| compound | symmetry | case | method | surface energy [J/m2] |
|---|---|---|---|---|
| scandium aluminum nitride (Sc6Al2N) | Fm-3m | (311) facet | r2SCAN meta-GGA | 1.55 |